{"formula": "B2 AlCo", "xc": "MACE-MPA-0 (machine-learned potential)", "remark": "doubtful: the cell and its end members may not have kept one structure", "ΔH_mix from the Fm-3m end members Al and Co [meV atom⁻¹]": -613.2}